Simulation summary

According to PBEsol, random substitution of rhodium by tungsten in rhodium in Fm-3m (12.0 defects per 100 lattice sites) has a shortest W–W distance of 2.66 Å, a smallest separation between any tungsten atom and its nearest rhodium neighbour of 2.56 Å and a shortest Rh–Rh distance of 2.61 Å.